1. α-cristobalite SiO₂(101) surface with 4.9 OCH₃ groups per nm², surface Si atom (bonded to 4 O; 2.3 Å below the surface's top heavy atom; one of 4 alike): r2SCAN+rVV10 shortest bond length Si-O 1.61 Å, longest bond length Si-O 1.62 Å